Computed values

1. NiSi-on-NiSi(111) thermal ALD (Ni/Si-terminated surface) with Ni(EtCp)2 and Si3H8 dosed in that order, doses: 10 Pa for 2 s then 100 Pa for 10 s, with 5 s purges: a mean-field microkinetic model on rev-vdW-DF2 (worse than guessing on published processes) (remark: this model missed its lab check; growth from the precursor alone may be false; the model has no sink for the precursor's carbon, so any that stays limits growth; self-limited growth, off the film's composition, with solid SiC favoured; not yet steady) net growth per cycle (GPC) of Ni at 200 °C 10 atoms/nm², net growth per cycle (GPC) of Si at 200 °C 21 atoms/nm²
2. thermal ALD of Ni on Ni(111) from Ni(CH2CHCH2)2, then H2O, doses: 10 Pa for 2 s then 100 Pa for 10 s, with 5 s purges: a mean-field microkinetic model on rev-vdW-DF2 (worse than guessing on published processes) (remark: this model missed its lab check; may miss an oxide, with no Hubbard U; the model has no sink for the precursor's carbon, so any that stays limits growth; self-limited growth, with solid C favoured) net growth per cycle (GPC) of Ni at 200 °C 0.45 atoms/nm²